Computed values

α-quartz SiO2 in P3221, carbon-germanium pair (C_Si–Ge_Si), M_tot = 0 μ_B at q = 0, M_tot = 1 μ_B at q = -1
functional: HSE06
remark: one charge is never the lowest (negative U); one vibration describes it poorly; from an extrapolated curve; such values missed their lab check
electron–phonon coupling strength (Huang–Rhys factor) in charge state -1, from the geometry of charge state 0: 69